Computed values

## (2×1) dimer reconstruction of silicon (100) bearing one chemisorbed hydrogen atom on each dimer atom, reaction Si-H* + TaF5 → Si-TaF4* + HF (ligand exchange on a hydrogen-ended surface), 1.18 nm² cell
HSE06-D3(BJ)//r2SCAN+rVV10 results
remark: its k-points omit Γ, so the gap may be too wide
vacuum-aligned lowest empty level of the slab after reaction and purge of any gaseous product: -3.58 eV

## monoclinic ZrO2 [P21/c], Si on Zr's site next to Si on Zr's site, charge -1, spin 1/2, about C1 symmetry, nucleus: O with 4 Zr at 2.14 to 2.29 Å, 3.91 Å from the atom with the most spin
HSE06 results
remark: this charge is never the stable one
¹⁷O HFC principal value Aii (lowest in magnitude): 1.19 MHz
¹⁷O HFC principal value Aii (second largest in magnitude): 1.69 MHz
¹⁷O A-tensor eigenvalue of largest magnitude: -9.62 MHz
core spin-polarisation contribution to A_iso(¹⁷O): 2.26 MHz

## BN [F-43m], vacancy of B, net spin 1 μB at charge -2 and 0 μB at charge -3
r²SCAN results
remark: this method missed its lab check
(-3/-2) triple acceptor level above the valence band: 3.01 eV
(-3/-2) triple acceptor level below the conduction band: 1.99 eV

## θ-Al2O3 [C2/m], Ga_Al–H_i, charge 0, spin 1/2, on the Al site with 4 O at a mean 1.77 Å, about C1 symmetry
DD-PBE0 on HSE06 geometries results
remark: this charge is never the stable one
spin population summed over all Al atoms: 0.04 electrons
spin population summed over all Ga atoms: 0.03 electrons
spin population summed over all H atoms: 0.52 electrons
spin population summed over all O atoms: 0.41 electrons

## atomic Ru adlayer on Al/Ru-terminated RuAl(110), 1.01 nm² cell
rev-vdW-DF2 results
remark: lies above a mixture of thinner and denser layers in rev-vdW-DF2
work function Φ at 13.8 nm⁻²: 5.17 eV
mean Bader charge per adsorbate at 13.8 per nm²: -0.30 e

## gaseous AlMe2(NEt2), name: (diethylamido)dimethylaluminium
binary-encounter-Bethe (BEB) theory on G0W0 levels//ωB97X-D3(BJ) results
remark: not checked against measurements
incident electron energy at maximum ionization cross section: 70 eV

## initially clean amorphous InGaZnO4 after adsorption of 3.4 HCl/nm², 1.16 nm² cell
r2SCAN+rVV10 results
remark: a rebuilt layer, which a real surface needn't reach; one patch of a glass that a learned potential made
mean net atomic charge (Bader) of added H with 1 O neighbors: 0.61 e
⟨d(H–O)⟩ for added H bonded to 1 O: 0.969 Å

## Si0.5Ge0.5(100)-(2×1) with its dimer atoms each bearing one F, etch step (*Ge)(*GeF)(*Si)SiF + F(g) → (*GeF)(*Si)SiF2 + *Ge• (F• breaking the Si-Ge back bond, from the Si side), at a site where one Si atom starts bonded to F at 1.59, Si at 2.36, Ge at 2.39, Ge at 2.47 Å, 1.22 nm² cell
HSE06-D3(BJ)//r2SCAN+rVV10 with a ωB97M-V cluster correction results
remark: not checked against measurements; its electronic state is in doubt; one random arrangement of the alloy
reaction energy referenced to the separated reactants: -3.74 eV